Compound	Symmetry	System	Method	Remark	Result
rutile titanium(IV) oxide	P42/mnm, tetragonal	Pt on the Ti site, charge +2, spin 1, about C1 symmetry, nucleus: O with 3 Ti at 1.96 to 1.97 Å, 2.76 Å from the atom with the most spin, mean of 3 alike	HSE06	-	a_iso(¹⁷O) -2.39 MHz; axial component of the ¹⁷O hyperfine tensor, (A∥ − A_iso)/2 -1.76 MHz; CQ(¹⁷O) 1.82 MHz; EFG asymmetry parameter η 0.82; local spin population from Voronoi analysis 0.023 electrons; PAW-sphere s spin population of the atom 0.001 electrons
sapphire (aluminum(III) oxide)	-	complex formed by Zr on the Al site and Zr on the Al site, charge +1, spin 1/2, about D3 symmetry, nucleus: O with 4 Al at 1.81 to 1.98 Å, 4.49 Å from the atom with the most spin, mean of 6 alike	DD-PBE0 on HSE06 geometries	-	a_iso(¹⁷O) -0.84 MHz; axial component of the ¹⁷O hyperfine tensor, (A∥ − A_iso)/2 -0.24 MHz; CQ(¹⁷O) 2.57 MHz; local spin population from Voronoi analysis 0.001 electrons
hexagonal lanthanum sesquioxide	P-3m1, trigonal	complex formed by Y on the La site and N on the O site, charge 0, spin 1/2, on the O site with 6 La at a mean 2.73 Å, about Cs symmetry, nucleus: O with 4 La at 2.36 to 2.40 Å, 3.1 Å from the atom with the most spin	r2SCAN on HSE06 geometries	in a test radical the isotropic part was over 25% off the all-electron value	a_iso(¹⁷O) -1.84 MHz; axial component of the ¹⁷O hyperfine tensor, (A∥ − A_iso)/2 -1.93 MHz
alpha-quartz SiO2	P3221	Ir on Si's site, charge -1, spin 1, about C2 symmetry, nucleus: O with 1 Si at 1.60 Å and 1 Ir at 1.94 Å, 1.94 Å from the atom with the most spin, mean of 2 alike	r2SCAN on HSE06 geometries	in a test radical the isotropic part was over 25% off the all-electron value	a_iso(¹⁷O) -8.28 MHz; axial component of the ¹⁷O hyperfine tensor, (A∥ − A_iso)/2 -8.00 MHz